Simulation summary

amorphous SiO2 with 4.1 OH per nm², etch step (*O)3SiF + CF4(g) → (*O)2SiF2 + *OCF3 (CF4 breaking the Si-O back bond), at the Si that starts bonded to F at 1.56, O at 1.61, O at 1.62 and O at 1.63 Å, whose 1.63 Å bond breaks, 1.45 nm² cell by HSE06-D3(BJ)//r2SCAN+rVV10 with a ωB97M-V cluster correction (remark: r2SCAN+rVV10 missed its lab check on barriers; one patch of a glass that a learned potential made; one site of one small amorphous model; the surface is metastable, as it has a lower form) → barrier height ΔE‡ above the adsorbed pre-reaction complex 3.19 eV, transition-state energy minus the sum of the isolated reactant energies 2.67 eV, Ea,rev 4.30 eV, overall activation energy (maximum energy increase from any state to any subsequent state) 3.19 eV
Co(CH3C(O)CHC(CH2)O) adsorbed on Co/Si-terminated CoSi(100) by rev-vdW-DF2 → minimum adsorbate–surface Co–Si distance 2.18 Å, minimum Co-Co bond length between adsorbate and surface 2.55 Å, minimum adsorbate–surface C–Si distance 1.99 Å, minimum adsorbate–surface C–Co distance 2.13 Å, longest C–C bond in the adsorbed species 1.50 Å, d_max(Co-O) within the adsorbate 1.97 Å